First-principles data

| Compound | Symmetry | System | Functional | Remark | Result |
|---|---|---|---|---|---|
| AlInTe3 | C2/m, No. 12 | - | r2SCAN+D3(BJ) | - | Te–neighbour distance averaged over the 2 closest atoms 2.706 angstrom |
| CrNY2 | R-3m, No. 166 | ε_biax = +3% in the (0001) plane, all other strains zero | HSE12s | - | calculated E_g 0.00 eV |
| AgGaSc2 | P4/mmm, No. 123 | - | SG4 | - | frequency of the lowest Γ-point optical mode (negative values denote imaginary frequencies) 14.89 1/cm |
| N2ScZr | R-3m, No. 166 | - | PET-MAD-S 1.6 (machine-learned potential) | without LO-TO splitting | top zone-centre optical mode 582 1/cm |